amorphous SiCN:H with a hydrogen content of 21 at.% (simulation cell Si46N32C26H28), one Xe atom, at one cell's bottleneck, in a ring of 9 Si, 4 C and 5 N atoms, centred 1.3 Å from the nearest atom of the undisturbed glass, closest contact Xe to H 2.36 Å / transition-state theory on r2SCAN+rVV10 (remark: not checked against measurements; the glass is a bond-switching model; uncertain by an order of magnitude or more; a real film may be far more permeable) / base-10 logarithm of the gas permeability of that cell in mol/(m·s·Pa) at 25 °C in the dilute limit: -95.9 / base-10 logarithm of the gas permeability of that cell in mol/(m·s·Pa) at 200 °C in the dilute limit: -65.8 / base-10 logarithm of the gas permeability of that cell in mol/(m·s·Pa) at 400 °C in the dilute limit: -50.6
non-crystalline In–Ga–Zn oxide with [In]:[Ga]:[Zn] = 5:1:6, O atom (neighbours Zn at 1.87 Å (which has 4 O), Zn at 1.87 Å (4 O), Zn at 1.93 Å (4 O)), defect-free, quenched sample 3 / r²SCAN (remark: not checked against measurements; a learned potential made the glass) / initial-state O 1s binding energy relative to the average for oxygen in the defect-free film: -0.71 eV
Si0.5Ge0.5(100) (2×1) reconstruction with one F on each atom of the dimers, etch step F2(g) → F (on a further Ge and a further Si) + F (on the site's own Si), with the surface's Ge-Si parted (the first reaction of F2 near the Si-Ge dimer bond of (*Ge)2(*GeF)SiF), at a site where one Ge atom starts bonded to F at 1.74, Si at 2.40, Si at 2.41, Si at 2.46 Å, 1.22 nm² cell / r2SCAN+rVV10 (remark: one random arrangement of the alloy) / ΔZPE of adsorption before reaction: 0.03 eV / ZPE correction to the reaction energy (separated reactants → product): 0.05 eV
NH3 on NH2/H-terminated Si(100)-(2×1), one of each per dimer, with the NH2 groups all on one side of the dimer row, coverage 0.85 per nm², intact / rev-vdW-DF2//r2SCAN+rVV10 (remark: not checked against measurements) / adsorption energy, defined as E(adsorbate/surface) − E(surface) − E(free adsorbate): -0.40 eV
O-site Cl in amorphous In-Zn mixed oxide ([In]:[Zn] = 1:5), at an O site originally bonded to Zn at 1.94 Å, Zn at 1.94 Å, Zn at 2.03 Å, Zn at 2.14 Å, Fermi level at the conduction band minimum, against ½Cl2 and ½O2 / DD-PBE0 (remark: a learned potential made the glass; not checked against measurements; one site in one model; includes a lasting rearrangement of the glass) / ΔEf (charge -1): 3.00 eV
atomic B adsorbed on Ru/Si-terminated CsCl-type RuSi(110) / optB88-vdW//rev-vdW-DF2 (remark: the same calculation in rev-vdW-DF2 missed its lab check) / formation energy referenced to gas-phase BH3 and H2: -0.07 eV
w-Al0.83Sc0.17N:In with In at 2.08% of cation sites, stress-free, one quasi-random Al39Sc8InN48 cell, uniform polarization reversal through the layered hexagonal structure / r²SCAN (remark: the same calculation in r2SCAN+rVV10 missed its lab check; real films switch at far lower fields) / forward intrinsic coercive field (maximum-slope estimate from the switching path): 23.1 MV/cm / intrinsic coercive field from the maximum slope of the switching path, backward: 23.2 MV/cm
gas-phase dissociative electron attachment e⁻ + GaMe2Et → GaMe2⁻ + C2H5 / PBE0-D3(BJ)//ωB97X-D3(BJ) (remark: not checked against measurements) / 0 K thermochemical threshold energy: 2.00 eV
3C polytype of SiC (F-43m) in which germanium substitutes for 1.56% of the carbon atoms (7.6×10²⁰ dopants per cm³), periodic array of neutral dopants, at the undoped r2SCAN lattice, no spin-orbit coupling / TASK on r2SCAN geometries (remark: not checked against measurements; the valence band edge is ill-defined) / dopant-induced energy shift of the lowest-lying state split from the valence-band edge: -0.172 eV / spectral weight of the lowest sublevel of the split valence band edge: 66 % / energy shift upon doping of the second-lowest component of the split valence band maximum: 0.516 eV / spectral weight carried by the second-lowest component of the split valence band maximum: 31 %
otherwise H-passivated Si(001)-2×1 surface, reaction B2H6(g) → BH3* + BH3(g) (dissociative adsorption; one BH3 stays on the Ga atom) at the two atoms of one dimer (bare Si and bare Ga), 2.36 nm² cell / r2SCAN+rVV10 / zero-point correction to E_ads before reaction: 0.03 eV / ΔZPE of reaction (separated reactants → separated products): -0.19 eV
homogeneous gas-phase protolytic reaction between InCl3 and HCOOH producing In(HCOO)Cl2 and HCl / transition-state theory with Eckart tunneling on PW6B95-D3(BJ)//ωB97X-D3(BJ) (remark: the same calculation in ωB97M-V missed its lab check on rates; overstated, as the saddle lies below the reactants) / log10 k at 100 °C (high-pressure limit, k in cm³ molecule⁻¹ s⁻¹): -14.3 / log10 k at 200 °C (high-pressure limit, k in cm³ molecule⁻¹ s⁻¹): -14.2 / log10 k at 300 °C (high-pressure limit, k in cm³ molecule⁻¹ s⁻¹): -14.2 / log10 k at 400 °C (high-pressure limit, k in cm³ molecule⁻¹ s⁻¹): -14.1
P21/c monoclinic phase of ZrO2 with La dopants on 6.25% of cation sites and Mo co-dopants on 3.12%, stress-free, one quasi-random Zr29La2MoO64 cell / LDA (remark: not checked against measurements) / smallest of the three pseudocubic lattice parameters: 5.117 Å / intermediate pseudocubic lattice parameter: 5.213 Å / longest edge of the pseudocubic cell: 5.254 Å